Task: estimate the transition-state theory on ωB97M-V//r²SCAN+rVV10 result for the reaction [C2H2N3]* + HfCp(NMe2)3 → NMe2* + [C2H2N3]Hf(C5H5)(NMe2)2 (HfCp(NMe2)3 = (cyclopentadienyl)tris(dimethylamido)hafnium) at a full inhibitor layer of 1,2,4-triazole (bound by triazole + OH* → C2H2N3* + H2O; 3.4 per nm²), less one molecule per cell, on a-SiO2 (4.1 OH/nm²) (1.45 nm² surface unit cell, gas-phase pressure of 10 Pa) (remark: not checked against measurements; a higher saddle may lie on the way; an unconfirmed saddle; one patch of a glass that a learned potential made; the slab has a lower form; with estimated vibrations).
Answer: log10 k_fwd (k_fwd in s⁻¹, adsorbed reactant) at 250 °C 5.5

Q: What does r²SCAN+rVV10 give for Mn/h-BN free-standing monolayer with a pentagon-heptagon grain boundary, tilt angle 21.8°, homoelemental N-N bonds (one Mn atom) (remark: this method missed its lab check)?
A: The depth of the deepest binding site below the free-atom energy (positive if bound) is 1.13 eV, the transition-state energy for penetration relative to the free atom is 0.73 eV, the most favorable site energy measured from bulk manganese is 2.32 eV, the transition-state energy for passing through the sheet, relative to bulk Mn is 4.18 eV, the energy of the lowest-energy site referenced to the adatom on the pristine sheet is -0.96 eV and the energy difference between the penetration transition state and an adatom on the pristine sheet, positive if the transition state is higher is 0.89 eV.

Task: estimate the PBE0-D3(BJ)//ωB97X-D3(BJ) result for the CO⁺ + W(C2H4)(CO)3 + 2e⁻ fragmentation channel of gas-phase W(C2H4)(CO)4 under electron impact (remark: not checked against measurements).
Answer: minimum energy thermochemically required for the reaction at 0 K 16.03 eV

Task: estimate the r²SCAN result for an O atom (bonded to 4 Zn; 3.62 Å from the defect) at an O vacancy holding two H (charge +2; as one H on metal and a hydroxyl; the missing O was bonded to 2 Ga and 1 Zn; nearest metals Ga at 1.8 Å, Zn at 1.9 Å, Ga at 2.0 Å, Ga at 3.2 Å and Ga at 3.4 Å) in amorphous indium gallium zinc oxide with an atomic ratio of In:Ga:Zn = 1:1:4 (remark: not checked against measurements; a learned potential made the glass; without the cell's charged background, about 0.2 eV higher per unit of positive charge; with the core hole its sign may differ).
Answer: O 1s binding energy shift without final-state effects, relative to the O average in the defect-free film 0.18 eV and change in the atom's initial-state O 1s binding energy on introducing the defect 0.05 eV

Q: What does r²SCAN+rVV10//rev-vdW-DF2 give for Mo(N(CH3)2)4 adsorbed on Mo(110) precovered with 11.4 Si per nm² (in-plane cell area 1.75 nm²) (remark: the same calculation in rev-vdW-DF2 missed its lab check on clean surfaces; includes a transfer of charge that depends on the cell, and is probably overstated; an adsorbed state may be short-lived; it binds differently on the clean surface)?
A: The E_ads − E_ads(clean surface), positive if weaker is 2.68 eV.

Task: estimate the r²SCAN+rVV10 with HSE06 band edges + a hydrogenic model with r²SCAN's band mass result for an Al(i) center in alpha-Bi2Te3 (remark: a lower state may be missing; spin-orbit coupling matters here, and is left out; this method missed its lab check).
Answer: donor level (+/0) above Ev 0.84 eV and donor level (+/0) below Ec 0.00 eV

Q: What does r²SCAN+rVV10 give for 4-methylamino-3-penten-2-one adsorbed on hydroxylated α-Al2O3(0001), with 15.3 bridging OH per nm² (adsorbed as the whole molecule, 0.73 per square nanometre)?
A: The E_def,surf is 0.06 eV, the ΔE_def of the adsorbate is 0.04 eV, the interaction energy (E_int) of the distorted fragments, adsorbate and surface is -1.09 eV and the nonlocal correlation contribution to the adsorption energy (dispersion) is -0.48 eV.

Task: estimate the r²SCAN+rVV10 result for a single Mo adatom on Ru(0001) covered by one pseudomorphic Au layer (remark: the added element's arrangement is assumed).
Answer: nearest Au neighbor distance at the minimum-energy binding site 2.80 Å, height above the topmost atom of the clean surface at the most stable adsorption site 2.30 Å, Bader charge at the preferred adsorption site 0.60 e, absolute value of the Hirshfeld-projected spin moment on the adatom, most stable site 4.48 μ_B and E(hcp) − E(fcc) 0.014 eV

Task: estimate the PW6B95-D3(BJ)//ωB97X-D3(BJ) result for the reactant complex of the gas-phase ligand exchange WH2Cp2 + Al(CH3)2Cl → WHCp2Cl + AlH(CH3)2 (spin singlet) (remark: not checked against measurements).
Answer: enthalpy relative to the separated reactants at 298 K -96.9 kJ mol⁻¹

Q: What does ωB97M-V//ωB97X-D3(BJ) give for the gas-phase dissociation Ir(MeCp)(C2H4)⁺ → Ir(C2H4) + MeCp⁺ (remark: not checked against measurements; a ground state's spin is unsure)?
A: The reaction energy for dissociation at 0 K is 5.21 eV.

Task: estimate the PBEsol ΔSCF on r²SCAN+rVV10 geometries result for a C atom (bonded to 3 H and C; one of 12 alike) of gaseous tetrakis(tert-butoxo)hafnium (Hf(OtBu)4) (free gas-phase molecule) (remark: its lab check passed, but lacked some of these elements).
Answer: C 1s photoelectron peak position on a vacuum-referenced binding-energy scale calibrated with one experimental line 290.06 eV and C 1s chemical shift referenced to the carbon atom bonded to 4 H in the free CH4 molecule -0.78 eV

Task: estimate the r²SCAN+rVV10 result for wurtzite AlN co-doped with Zn (25% of cation sites) and Hf (25% of cation sites) (zero stress, single Al24Zn12Hf12N48 SQS, homogeneous polarization switching via the nonpolar h-BN-like phase) (remark: this method missed its lab check; real films switch at far lower fields).
Answer: theoretical intrinsic coercivity from the steepest slope of the polarization-reversal path, forward 14.0 MV/cm and intrinsic Ec from the steepest slope of the path (backward) 15.2 MV/cm

Task: estimate the GGA-PBEsol result for Na-doped wurtzite Zn0.67Mg0.33O with 4.17% cation substitution and compensating O vacancies on 2.08% of O sites (zero stress, one Zn30Mg16Na2O47 special quasirandom structure (SQS), single-domain) (remark: not checked against measurements).
Answer: elastic stiffness coefficient c11 (Voigt notation) 179 GPa, elastic stiffness coefficient c12 (Voigt notation) 105 GPa, elastic stiffness coefficient c13 (Voigt notation) 93 GPa, elastic stiffness coefficient c33 (Voigt notation) 164 GPa and elastic stiffness coefficient c44 (Voigt notation) 38 GPa

Task: estimate the ωB97X-D3(BJ) result for gaseous HfCpBr2⁻ (singlet, anion of: dibromo(cyclopentadienyl)hafnium) (remark: a ground state's spin is unsure).
Answer: ZPE 2.283 eV

Q: What does r²SCAN+rVV10 give for the reaction Zr* + F* + Hhfac(g) → Zr(hfac)* + HF(g) at the added Zr atom (originally bonded to 6 F) on β-ZrF4(100) with one added ZrF4 unit (1.54 nm² cell) (remark: not checked against measurements)?
A: The reaction energy ΔE for taking up the ligand is -0.56 eV.

Task: estimate the r²SCAN+rVV10//rev-vdW-DF2 result for SiFI3 adsorbed on Ru/Si-terminated CsCl-type RuSi(110) (remark: the same calculation in rev-vdW-DF2 missed its lab check; some starts fell apart, so it may be short-lived).
Answer: adsorption energy E_ads (negative = bound) -1.20 eV and energy of formation from HF(g), SiH4(g), HI(g) and H2(g) -4.53 eV

Q: What does r²SCAN+rVV10 give for the reaction O-H* + SiMe2(NMe2)2 → O-SiMe2(NMe2)* + HNMe2 (SiMe2(NMe2)2 = bis(dimethylamino)dimethylsilane) on native-oxide model for ruthenium consisting of a disordered RuO2 layer on Ru(0001) with 3.8 OH per square nanometre (A = 1.57 nm² per cell) (remark: its electronic state is in doubt; one patch of a glass that a learned potential made)?
A: The Bader charge on the reacting O atom in the transition state is -1.02 e, the Bader charge on the reacting H atom in the transition state is 0.47 e, the Bader charge on the reacting Si atom in the transition state is 3.02 e and the Bader charge on the reacting N atom in the transition state is -1.33 e.

Task: estimate the r²SCAN on r²SCAN+rVV10 geometries result for a C atom (in C2H4O2; bonded to 2 O and C, and to Si of the surface) of reacted acetic acid (inserted into a surface Si-Si bond) on Si(100)-2×1 surface saturated with H–Si–Si–OH dimers, all oriented the same way within a row (areal coverage of 0.85 per square nanometer) (remark: other products may be lower).
Answer: atoms-in-molecules (AIM) charge on C in the ground state 0.45 e, Q_Bader of C (final state, incl. core-hole charge) -0.26 e and gain in QTAIM electron population of the adsorbate due to the core hole (exaggerates the charge transfer) 0.37

Task: estimate the PBE0-D3(BJ)//ωB97X-D3(BJ) result for the gas-phase ion-pair formation e⁻ + HfF4(thf) → HfF3(thf)⁺ + F⁻ + e⁻ (thf: tetrahydrofuran) (remark: not checked against measurements).
Answer: minimum energy thermochemically required for the reaction at 0 K 8.95 eV

Task: estimate the LAK + defect scattering theory result for interstitial Al in PdAl in P213 (remark: not checked against measurements; may not be converged with the cell's size; another form has nearly the same energy).
Answer: Δρ0/c in the dilute limit 15.5 μΩ cm per at.%

Q: What does r²SCAN+rVV10 give for the reaction Si-Si + NH3 → Si-NH2 + H-Si of one molecule with one Si-Si bond in hydrogenated amorphous silicon carbide (SiC:H) with 42% H (modelled as Si40C44H60) (at one 2.39 Å bond picked for a low transition state, with the attacked Si bonded to 2 C and 2 Si, and the leaving Si to 1 H, 2 C and 1 Si at angles of 98°, 116° and 116° to the bond) (remark: this method missed its lab check on reaction energies; the glass is a bond-switching model)?
A: The reaction Gibbs energy at 25 °C and 1 bar partial pressure of each gas is 0.38 eV, the reaction Gibbs energy at 400 °C and 1 bar partial pressure of each gas is 0.97 eV and the reaction Gibbs energy at 900 °C and 1 bar partial pressure of each gas is 1.71 eV.

Q: What does r²SCAN give for O (interstitial) at the WSi2(110)∥SiC(111) coincidence interface (tetragonal WSi2, Si-terminated 3C-SiC) (energetically preferred interstitial site, solute coverage of one atom per 0.71 nm², surface unit cells matched 4:9, relative rotation 0.2°, -1.7% and -2.5% strain on SiC) (remark: not checked against measurements; an idealized interface, with no sites tried inside the SiC)?
A: The energy change on segregation from an interstitial site in bulk WSi2 (negative if energetically favourable) is -4.81 eV.

Task: estimate the r²SCAN with semicore states result for a Ga atom (bonded to 4 O at 1.83 to 1.88 Å) in amorphous indium gallium zinc oxide with an atomic ratio of In:Ga:Zn = 3:2:1 (pristine, quenched model 1) (remark: such values missed their lab check; a learned potential made the glass).
Answer: C_Q(⁷¹Ga) 19.1 MHz

Task: estimate the r²SCAN+rVV10 result for single Mo atom on freestanding 1T-SnS2 monolayer with two S vacancies at nearest sites on opposite faces (remark: this method missed its lab check).
Answer: transition-state energy for penetration relative to the free atom -3.32 eV, transition-state energy for passing through the sheet, relative to bulk Mo 2.67 eV and energy difference between the penetration transition state and an adatom on the pristine sheet, positive if the transition state is higher 0.43 eV